Calculated properties

| Compound | Space group | System | Theory | Remark | Result |
|---|---|---|---|---|---|
| Si0.5Ge0.5(100)-(2×1) at 1 ML H coverage (one H on each dimer atom) | - | band of the bend of GeH bonded to Ge and two Si (2 modes per cell) at the reacting site after the step Si-H* + MoO2Cl2 → Si-MoO2Cl* + HCl, simulation cell of 1.2 nm² | r2SCAN+rVV10 | not checked against measurements; this method's intensities are noisy on Si and Ge, and weak ones by twofold or more; one random arrangement of the alloy; the product may have lower forms | IR intensity per cell from the dynamic dipole normal to the surface 0.5 km/mol |
| pre-reaction complex of the gas-phase addition MoO2F2 + H2O → MoO(OH)2F2 | - | singlet spin state | PW6B95-D3(BJ)//ωB97X-D3(BJ) | not checked against measurements | enthalpy relative to the separated reactants at 298 K -45.2 kJ/mol |
| In-Ga-Zn oxide (amorphous, 1:1:2 metal atomic ratio) | - | Zn atom (bonded to 4 O; 2.34 Å from the defect) at interstitial H (charge -1; as a hydroxyl; nearest metals Zn at 2.3 Å, Zn at 2.3 Å, Ga at 2.5 Å, Ga at 2.8 Å and In at 3.0 Å) | LAK on r2SCAN geometries | such values missed their lab check; a learned potential made the glass; metals trap two of the electrons, and in HSE06 such forms are almost never as stable as charge +1 | ⁶⁷Zn quadrupole coupling constant (C_Q) 28.0 MHz |
| hydroxylated α-cristobalite SiO2(101) with 4.9 single silanols per nm² | - | reaction B-O-H* + HfCl4 → B-O-HfCl3* + HCl (next cycle's ligand exchange; following O-H* + BCl3 → O-BCl2* + HCl and then O-BCl2* + H2O → O-BCl(OH)* + HCl and then O-BCl(OH)* + H2O → O-B(OH)2* + HCl; the grafted B is bonded to one O of the surface), surface supercell of 1.63 nm² | transition-state theory on HSE06-D3(BJ)//r2SCAN+rVV10 | r2SCAN+rVV10 missed its lab check on barriers; the products lie above the transition state | log10 r (r in s⁻¹ per free site), from the gas phase at 1 Torr and 300 °C 4.3; log10 r (r in s⁻¹ per free site), from the gas phase at 1 Torr and 400 °C 3.8; log10 of the surface reaction rate constant in s⁻¹, starting from the adsorbed state, at 100 °C 4.6; log10 of the surface reaction rate constant in s⁻¹, starting from the adsorbed state, at 200 °C 6.4; log10 of the surface reaction rate constant in s⁻¹, starting from the adsorbed state, at 300 °C 7.5; log10 of the surface reaction rate constant in s⁻¹, starting from the adsorbed state, at 400 °C 8.4 |
| isolated neutral Al–Ir diatomic system | - | most stable electronic state found | scalar-relativistic r2SCAN | - | excitation energy from the lowest to the next electron configuration found at 0.3 Å 0.27 eV; excitation energy from the lowest to the next electron configuration found at 0.35 Å 0.76 eV; excitation energy from the lowest to the next electron configuration found at 0.4 Å 0.03 eV; excitation energy from the lowest to the next electron configuration found at 0.5 Å 0.64 eV; excitation energy from the lowest to the next electron configuration found at 0.6 Å 0.64 eV; excitation energy from the lowest to the next electron configuration found at 0.7 Å 0.03 eV |
| Ag-for-Ru substitution at the Σ5 (310)[001] symmetric tilt grain boundary in RuAl of CsCl type | - | solute concentration at the boundary of 1 atom/0.84 nm² | RPBE | not checked against measurements | solute-induced change in the work of separation per solute atom in the Rice-Wang model, lowest-energy site on either fracture surface (negative = embrittling) -1.08 eV |
| the first transition state in the aqueous cleavage of the Ga-O bond of Ga(OH)2(H2O)-OZn(OH)(H2O)2 (a cluster model of an oxide of In, Ga, Zn or Sn, such as IGZO or ITO) by H2O2 (keeping its O-O bond) | - | 3 further explicit waters, etchant at 1 mol/L, a path on which the metal first binds the new group; at this point: Ga-O forms and H transfer | ωB97M-V/SMD//B3LYP-D4 | - | Wiberg index of the scissile Ga–O bond to the leaving group 0.53; IAO-derived charge of the gallium center 1.28 e; IAO atomic charge on the departing O atom -0.98 e; Wiberg bond index of the forming Ga–O bond 0.28 |
| amorphous In-Ga-Zn oxide (In:Ga:Zn = 3:2:1) | - | In atom (neighbours O at 2.09, 2.13, 2.15, 2.18 and 2.19 Å; nearest metal In at 3.24 Å; 2.34 Å from the defect) at an O vacancy (charge +1; the missing O was bonded to 3 In; nearest metals In at 2.1 Å, In at 2.2 Å, In at 2.3 Å, Ga at 3.0 Å and Ga at 3.4 Å) | HSE06 on r2SCAN geometries | not checked against measurements; a learned potential made the glass; it may ionize in a larger cell; this method's Ga and In couplings were 30 to 70% too small in two measured radicals; the isotropic part lacks core polarization; this form is never the stable one in HSE06 | a_iso(¹¹⁵In) 180 MHz; A_min(¹¹⁵In) (hyperfine principal value of smallest magnitude) 169 MHz; ¹¹⁵In HFCC (intermediate-magnitude principal component) 172 MHz; largest-magnitude principal value of the ¹¹⁵In hyperfine tensor 199 MHz |
| cobalt disilicide (CoSi2) | Fm-3m, no. 225 | fluorite-type structure, in uniaxial strain normal to (111), lateral lattice held | DFT (r2SCAN) | not checked against measurements; in r2SCAN an instability sets in before the peak | theoretical strength as a fraction of the constrained modulus 0.117 |
| hydroxylated (-111) face of monoclinic-phase ZrO2 bearing 4.5 bridging OH groups per square nanometer | - | intact adsorbed SiMe3Cl, coverage = 0.75/nm2 | r2SCAN on r2SCAN+rVV10 geometries | at best metastable, as a reacted form is lower | change in the vacuum energy level from the adsorbate-free to the adsorbate-covered surface -0.55 eV |
| adsorbate-free β-Si3N4(0001) | - | etch step CH2F2(g) → CH2F (on 1 N) + F (on 1 Si) (CH2F2 breaking its C-F bond), in-plane cell area of 1.50 nm² | transition-state theory on RPBE//r2SCAN+rVV10 | not checked against measurements; the surface is metastable, as it has a lower form | log10 k (k in s⁻¹, reaction from the adsorbed state, 25 °C) 9.3; log10 k (k in s⁻¹, reaction from the adsorbed state, 250 °C) 10.8; log10 k (k in s⁻¹, reaction from the adsorbed state, 600 °C) 11.6 |
| gas-phase dissociative electron attachment e⁻ + InHMeCl → InHCl⁻ + CH3 | - | - | CCSD(T)//ωB97X-D3(BJ) | not checked against measurements | 0 K thermochemical threshold energy 0.47 eV |
| reaction Al(N(CH3)2)2(dmap)* → Al(N(CH3)2)(dmap)* + N(CH3)2* on Al/Ni-terminated NiAl(110) | - | dmap: 1-dimethylamino-2-propoxide | RPBE//rev-vdW-DF2 | - | E_TS − E_IS, with the adsorbed reactant as initial state 0.61 eV; TS energy vs. gas-phase reactant 0.36 eV |
| layered hexagonal (held flat) AlN with Zn on 4.17% of the cation sites and Si on 4.17% of the cation sites | - | stress-free, one quasi-random Al44Zn2Si2N48 cell | DFT-PBEsol | not checked against measurements | relative energy with respect to the wurtzite phase 214.2 meV per formula unit |
| 4H-silicon carbide | P6_3mc, no. 186 | substitutional chromium impurity at the silicon site (Cr_Si), 4H polytype, charge -2, spin 2, on the quasi-cubic site of Si, about C3v symmetry, nucleus: Si with 4 C at 1.83 to 1.91 Å, 3.07 Å from the atom with the most spin, mean of 3 alike | DD-PBE0 on HSE06 geometries | - | Voronoi spin population of the atom 0.009 electrons |
| In-Ga-Zn oxide (amorphous, 2:1:1 metal atomic ratio) | - | O vacancy (charge +1; the missing O was bonded to 1 In, 1 Ga and 1 Zn; nearest metals Ga at 1.8 Å, In at 2.3 Å, Zn at 2.6 Å, Ga at 3.4 Å and Zn at 3.5 Å) | hybrid DFT (HSE06) | not checked against measurements; a learned potential made the glass; it may ionize in a larger cell | ΔE vs. the mean of the q+1 and q−1 charge states (state q never stable if ΔE > 0) 0.80 eV |
| pristine Ru(0001) | - | ordered monolayer of the phosphonic acid C8H19O3P (R-PO(OH)2 → RPO3H* + ½ H2, R = octyl), surface density 3.97 molecules per nm², 1 in each cell | r2SCAN+rVV10 on rev-vdW-DF2 geometries | not checked against measurements | average reaction energy per adsorbate (uncoated surface and gas as reference, negative = favourable) -2.93 eV; work function of the unfunctionalized surface 5.17 eV |
| splitting of chemisorbed SiBr3N(CH3)2 into adsorbed SiBr2N(CH3)2 and a bromine adatom on Si-terminated MoSi2(112) with the tetragonal structure | - | - | harmonic transition-state theory on optB88-vdW//rev-vdW-DF2 | the same calculation in rev-vdW-DF2 missed its lab check on barriers | log10 k_fwd (s⁻¹) at 200 °C 6.4; log10 k_fwd (s⁻¹) at 300 °C 7.5; log10 k_fwd (s⁻¹) at 400 °C 8.3; log₁₀(k_−1/s⁻¹), reverse step, per site with θ = 1 for each reacting adsorbate, T = 300 °C -5.5; log10 of the reactive sticking coefficient at 300 °C -2.2 |
| OH-terminated amorphous TiO2 (4.1 OH nm⁻²) | - | reaction [C5H6N]* + Ru(tmm)(CO)3 → [C5H6N]Ru(tmm)(CO)2* + CO (Ru(tmm)(CO)3 = tricarbonyl(trimethylenemethane)ruthenium) at a full inhibitor layer of pyridine (bound by pyridine + H* → C5H6N*; 1.4 per nm²), less one molecule per cell,, at a gas pressure of 10 Pa, in a 1.46 nm² simulation cell | transition-state theory on HSE06-D3(BJ)//r2SCAN+rVV10 | not checked against measurements; an unconfirmed saddle; one patch of a glass that a learned potential made; with estimated vibrations | lg(k/s⁻¹) for the reaction starting from the adsorbed state, 250 °C -6.9 |
| MoN(CO)* dissociation into MoN* and CO* on Mo(110) | - | - | harmonic transition-state theory on optB88-vdW//rev-vdW-DF2 | the same calculation in rev-vdW-DF2 missed its lab check on barriers; the saddle is mainly another motion than the bond's breaking | log10 k_fwd (s⁻¹) at 200 °C 7.1; log10 k_fwd (s⁻¹) at 300 °C 8.1; log10 k_fwd (s⁻¹) at 400 °C 8.7; log₁₀(k_−1/s⁻¹), reverse step, per site with θ = 1 for each reacting adsorbate, T = 300 °C 12.6 |
| gas-phase reaction GeCl(OiPr)3 → GeCl(OiPr)2 + OiPr | - | - | PBE0-D3(BJ) | - | d(Ge-O) to the leaving ligand in the reactant 1.739 Å; cumulative Wiberg-Mayer bond order of the leaving ligand to the remaining fragment 0.81; relaxed force constant of the breaking bond 425 N/m; Σq_Bader over the atoms of the leaving ligand, reactant state -0.60 e; ΔE_elec for dissociation into unrelaxed fragments 386 kJ/mol |
| hydrogen-terminated germanium (110) with one Ge-H bond per top-layer atom | - | etch step (*Ge)(*GeH)2GeH + HBr(g) → (*Ge)(*GeH)2GeBr + H2(g) (HBr replacing H), in-plane cell area of 1.36 nm² | HSE06-D3(BJ)//r2SCAN+rVV10 | not checked against measurements | reactant adsorption energy (negative if bound) -0.22 eV; reaction energy ΔE_r (free reactants → free products) -0.92 eV; reaction energy ΔE_r (free reactants to adsorbed products, desorption excluded) -0.36 eV |
| clean (100) surface of MgO | - | surface Mg atom (bonded to 5 O; 2.2 Å below the adsorbate-free surface's top heavy atom) beside reacted SiMe3Cl (split into C3H9Si (on O) and Cl (on Mg)), coverage = 0.71/nm2 | PBEsol ΔSCF on r2SCAN+rVV10 geometries | its lab check passed, but had no case like this; other products may be lower | XPS chemical shift of Mg 2p3/2 from the substrate component 0.49 eV |
| amorphous InZnO_x (In/Zn = 1/5) | - | Zn atom (bonded to 4 O at 1.90 to 2.01 Å), quenched, defect-free, sample ID 1 | LAK on r2SCAN geometries | such values missed their lab check; a learned potential made the glass | ⁶⁷Zn quadrupole coupling constant (C_Q) -14.1 MHz |
| amorphous InGaZnO4 of low density (5.24 g/cm³) | - | In atom (neighbours O at 2.09, 2.11, 2.16 and 2.34 Å; nearest metal Ga at 3.05 Å; 3.05 Å from the defect) with the most spin in its sphere at an O vacancy holding one H (charge 0; as H on metal; the missing O was bonded to 1 In, 1 Ga and 1 Zn; nearest metals Ga at 1.7 Å, Zn at 1.9 Å, Zn at 2.9 Å, In at 3.1 Å and In at 3.6 Å) | DFT (r2SCAN) | a learned potential made the glass; it may ionize in a larger cell | s-orbital spin population in the atom's PAW sphere 0.137 electrons; p contribution to the atom's net spin in its projector augmented-wave (PAW) sphere 0.059 electrons; atomic d spin population ρ_d within the PAW radius 0.000 electrons |
| elementary step Ir(CH2CHCH2)(CO)3* + * → Ir(CH2CCH2)(CO)3* + H* on Ir(111) | - | - | rev-vdW-DF2 | this method missed its lab check; the barrier may be far too high, as the path may not begin at the reactant's lowest pose; it probably has a faster way to split | TS energy vs. gas-phase reactant -3.47 eV |
| aluminum (Al) | Fm-3m, no. 225 | tin on a lattice site (Sn_Al) | r2SCAN + defect scattering theory | - | residual resistivity per atomic percent in the dilute limit 0.458 μΩ cm per at.% |
| bare p(2×2) reconstruction of Si(100), dimers buckled | - | reaction MoO2Cl2 → MoO2Cl* + Cl* (dissociative adsorption), surface supercell of 1.18 nm² | HSE06-D3(BJ)//r2SCAN+rVV10 | not checked against measurements; a more strongly bound state lies off this path; an electron probably moves on adsorption; the surface has already gained unpaired spins | adsorption energy before reaction (negative if bound) -2.92 eV |
| MoO2Cl2 adsorbate on a bare m-WO3(001) slab | - | not dissociated, surface concentration 0.92E14 cm-2 | rev-vdW-DF2//r2SCAN+rVV10 | not checked against measurements | E_ads (negative for stable adsorption) -0.96 eV |
| gas-phase reaction GaI3 + H2S → GaI2(SH) + HI | - | - | ωB97M-V//PBE0-D3(BJ) in PySCF | not checked against measurements | enthalpy of reaction at 298 K 35.1 kJ/mol |
| gas-phase reaction CoCp(cod) → Co(cod) + Cp | - | cod: 1,5-cyclooctadiene | ωB97M(2)//PBE0-D3(BJ) | not checked against measurements; far from the other functionals | BDE_298 523.1 kJ/mol |
| oxygen substituting for nitrogen at the 180-degree domain wall on (10-10) in wurtzite AlN | - | IDB* boundary (zigzag), defect carrying charge +1, sheet density of one defect per 93 Å², wall translated with a flat profile | r2SCAN on r2SCAN+rVV10 geometries | not checked against measurements; uncorrected for its images' field, which can attract the wall | barrier to the wall stepping through the defect in the more favourable direction 2.919 eV; ΔE‡ of the domain-wall step through the defect, harder direction 3.133 eV; ΔE_barrier for the DW to pass the defect, overall, easier direction 3.248 eV; E_a for domain-wall motion past the defect (overall, hard direction) 3.283 eV |